Computed values

Within optB88-vdW//rev-vdW-DF2, the reaction Mo((CH3)3CN)2Cl2(g) + 3/4 (CH3)2NNH2(g) → Mo(s) + 5/2 CH3C(CH3)NH(g) + 3/4 CH3NCH2(g) + 1/4 CH3CN(g) + 2 HCl(g) (remark: this method missed its lab check, putting depositions too far uphill) is found to have an electronic reaction energy of 3.31 eV, a reaction free energy with each gas at 1 bar (200 °C) of 0.03 eV, a reaction free energy with each gas at 1 bar (300 °C) of -0.57 eV and a reaction free energy with each gas at 1 bar (400 °C) of -1.17 eV.
the reaction Ru(CH2CHCHCH2)(PhEt)(g) + 8 H2(g) → Ru(s) + 4 C2H4(g) + 4 CH4(g) (PhEt: ethylbenzene) was studied in RPBE//rev-vdW-DF2 (remark: this method missed its lab check, putting depositions too far uphill), where its electronic reaction energy equals -4.92 eV, its reaction free energy with each gas at 1 bar (200 °C) equals -4.21 eV, its reaction free energy with each gas at 1 bar (300 °C) equals -4.28 eV and its reaction free energy with each gas at 1 bar (400 °C) equals -4.32 eV.
Within optB88-vdW//rev-vdW-DF2, the reaction 1/2 [RhCl3]2(g) + 3/2 HCHO(g) → Rh(s) + 3/2 CO(g) + 3 HCl(g) (remark: this method missed its lab check, putting depositions too far uphill) is found to have an electronic reaction energy of -0.94 eV, a reaction free energy with each gas at 1 bar (200 °C) of -2.70 eV, a reaction free energy with each gas at 1 bar (300 °C) of -3.02 eV and a reaction free energy with each gas at 1 bar (400 °C) of -3.33 eV.
the process IrH(CO)$_{4}$(gas) + 9/2 O$_{3}$(gas) → Ir(solid) + 4 CO$_{2}$(gas) + 9/2 O$_{2}$(gas) + 1/2 H$_{2}$O(gas) was studied in optB88-vdW//rev-vdW-DF2 (remark: this method missed its lab check, putting depositions too far uphill), where its electronic reaction energy equals -17.41 eV, its reaction free energy with each gas at 1 bar (200 °C) equals -19.20 eV, its reaction free energy with each gas at 1 bar (300 °C) equals -19.61 eV and its reaction free energy with each gas at 1 bar (400 °C) equals -20.01 eV.